Calculated properties

We ran HSE06 on MnCaCs2I6 in P-3m1, no. 164 and found that its calculated minimum direct band gap is 3.82 eV and its calculated E_g^SOC is 3.67 eV.